r²SCAN gives Cu2PdPt in Fm-3m a B_0 of 195 GPa.
r²SCAN gives LiMgN8Sc5V2 in P3m1 a B_0 of 202 GPa.
r2SCAN+U predicts that GaMoO4 in I41md has a B_0 of 221 GPa.
r2SCAN+U gives MgAl4V3B4O16 in P21/m a B_0 of 187 GPa.